Computed values

RbSnS4 (P21/c) was studied in r2SCAN+rVV10, where its formation energy equals -0.71 eV per atom.